First-principles data

Calculations on Al₂PtHf₆ in P6̄2m, hexagonal (-3% biaxial strain in the (11-20) plane) with r2SCAN yield a mean atomic volume of 19 Å³/atom.